crystal  space group  case  method  result
calcium gallium silicide (Ca3Ga4Si2)  C2/m  +2% uniaxial strain along [100]  r2SCAN  maximum first-shell bond length around gallium 2.417 Å; mean lateral strain ε_lat -0.340 %
Sc3GaAl4N8  Cm  -2% biaxial strain in the (010) plane  HSE06  maximum first-shell bond length around gallium 2.009 Å; strain along the (010) plane normal 1.773 %